Simulation summary

HISS gives V_O defect in the interface region of a-ZrO2 on a-Al2O3 (1.9 Å from interface 1 in a-Al2O3, coordinated by 3 Al) (remark: one site in one model; one charge is only metastable; includes a wider rearrangement of the stack; not converged with the cell's size; a lower structure may be missing; the same calculation in HSE06 missed its lab check) a transition level above valence band of amorphous ZrO2 (+2/+1) of 6.90 eV.
r²SCAN predicts that an O vacancy with added 2 H near the interface of amorphous ZrO2 on amorphous SiO2 (0.3 Å into the amorphous ZrO2 from interface 1) (remark: one site in one model; the same calculation in HSE06 missed its lab check) has a transition level above valence band of amorphous ZrO2 (+2/0) of 2.35 eV.